Computed values

DFT-r2SCAN run on trigonal Nb2C (niobium hemicarbide) (P-3m1), yttrium incorporated on the niobium sublattice, 1/18 substitution finished: energy of substitution = 1.56 eV
SOGGA run on YbNi5 (P6/mmm), Co substituting for Ni (8-fold site), 1 in 30 (remark: doubtful: it includes the strain energy of another functional's geometry) finished: energy of substitution = 0.33 eV